* (1 0 0)-oriented FeCoNi surface (space group #12), t_film = 11.9 Å: LDA mean distance to the closest neighbouring atom 2.384 angstrom, height difference between the highest and lowest nuclei in the film 9.909 angstrom, minimum nearest-neighbour distance 2.358 angstrom
* ScInN2, (11-20) slab, ~8 Å thick ({110} of the parent cubic lattice): PBEsol EA 3.95 eV
* (10-10)-oriented SiGe surface (space group #186), film thickness: 10.2 Å, termination: H: r2SCAN ionisation energy 4.54 eV
* Mo4SOSe3Te3 (space group #6): PBE (remark: doubtful: it includes the strain energy of another functional's geometry) formation energy -0.51 eV per atom
* Al5GaN6, (10-10) slab, approximately 9 Å in thickness, {11-20}-oriented with respect to the parent hexagonal axes: r2SCAN ionisation energy 6.00 eV
* MgCdS2 (space group #156), tellurium substitutional on sulfur (next to 1 Cd and 3 Mg), site fraction 1/18: r2SCAN calculated max. energy gap near EF 2.401 eV, calculated electronic gap between occupied and empty levels 2.401 eV
* (0 1 0)-oriented W4Mo surface (space group #69), t_film = 6.7 Å: optB88-vdW calculated bandgap 0.00 eV
* (0 1 0)-oriented HgZn3S4 surface (space group #8), t_film = 9.8 Å: PET-OMat-S (machine-learned potential) E_surf 0.26 J m-2
* Zr2Zn, (100) slab, thickness ≈ 8 Å, Au substituted for the outermost Zn: r2SCAN average DOS within approximately ±0.2 eV of the Fermi level 1.071 states/eV per atom
* Ge3Si3N8 (space group Pm): rSCAN calculated max. energy gap near EF 3.844 eV, calculated electronic gap between occupied and empty levels 3.844 eV
* Sr2PbSn3O6, two-dimensional crystal: BLYP (remark: doubtful) ionisation energy 1.48 eV
* ditantalum boride (Ta2B) (space group #140): r2SCAN cell length a 5.796 angstrom, lattice parameter c 4.852 angstrom, crystallographic density Dx 15.19 g/cc, mean distance to the closest neighbouring atom 2.461 angstrom, average nearest-neighbor distance around B (CN = 10) 2.468 angstrom; vs expt.: a = 5.78 Å (tetragonal), density 15.18 g/cm³ (C16, tetragonal, calculated from the unit cell)
* (0 0 1)-oriented WMo2 surface (space group #63), t_film = 11.1 Å: LDA average DOS within approximately ±0.2 eV of the Fermi level 0.749 states/eV per atom
* YSc2InN4 (space group #10), neutral vacant yttrium site, 32-atom supercell: PBEsol (remark: doubtful: the moment doesn't fit the electron count, so bands are partly filled on this k-mesh) M_tot per cell 0.659 Bohr magnetons, maximum local spin moment 0.083 Bohr magnetons
* (1 0 0)-oriented Li2AuNiO4 surface (space group #119), t_film = 8.6 Å: PW91 workfunction 4.98 eV
* (1 0 0)-oriented Ag2CuSn surface (space group #11), t_film = 14.6 Å: PBEsol workfunction 4.40 eV